DFT results

Compound	Symmetry	System	Functional	Remark	Formation energy [eV]
ordered Hf0.25Zr0.75O2	P-42m	neutral copper interstitial defect, 24-atom simulation cell, with respect to the elemental phases	DFT-PBE	doubtful: it includes the strain energy of another functional's geometry	5.9
ordered TiTa0.5Nb0.5Al6	Pmmm	neutral tantalum on the titanium site, 32-atom simulation cell, with respect to the elemental phases	DFT (LDA)	doubtful: it includes the strain energy of another functional's geometry	0.3
Hf5CN4	R-3m	neutral boron interstitial defect, 30-atom simulation cell, with respect to the elemental phases	DFT (LDA)	doubtful: it includes the strain energy of another functional's geometry	3.3
NbReSi	P31m	neutral silicon vacancy (6-fold site), 27-atom simulation cell, with respect to the elemental phases	DFT-PBE	-	1.5